Within HSE06 hybrid DFT, vanadium pentoxide in Pnma is found to have a calculated E_g of 3.58 eV. Experimentally, V2O5 (Pmmn) has a band gap of 2.23 eV.
Within HSEsol, Cd₈Mg₃PbTe₁₂ in P1 is found to have a calculated E_g of 1.29 eV.
Ga₁₆Ge₈MgN₃₂Zn₇ in I4̄2m was studied in r2SCANh, where its calculated E_g equals 2.94 eV.
I₂Li₄O in I4/mmm was studied in r2SCAN+D4, where its calculated E_g equals 4.93 eV.